First-principles data

At the BEEF-vdW level, the (11-20) surface of CoPt in R3m (4.0 Å film) shows a net magnetic moment of 1.2 μB/atom.
At the DFT (PBEsol) level, a (110)-oriented ordered Hf₀.₇₅Zr₀.₂₅Fe surface in #123 (4.4 Å film) shows a net magnetic moment of 0.4 μB/atom.
At the HSEsol level, a (100)-oriented SrMnPdAs₂ surface in #119 (6.2 Å film) shows a net magnetic moment of 0.8 μB/atom.
At the BEEF-vdW level, a (110)-oriented Sc₃Co₂Pd surface in #123 (6.7 Å film) shows a net magnetic moment of 0.1 μB/atom.
According to LDA+U, a (100)-oriented InMnF₃ surface in #12 (21.6 Å film) (remark: not the ground state) has a net magnetic moment of 1.0 μB/atom.
At the DFT (r2SCAN) level, a (001)-oriented Cu₃Nb₂O₈ surface in #2 (17.3 Å film) (remark: not the ground state) shows a net magnetic moment of 0.2 μB/atom.
At the hybrid DFT (HSE06) level, ScVAsPO₈ in #8 shows a net magnetic moment of 0.2 μB/atom.
According to hybrid DFT (HSE06), a (001)-oriented MnGaSn surface in #139 (18.3 Å film) has a net magnetic moment of 1.2 μB/atom.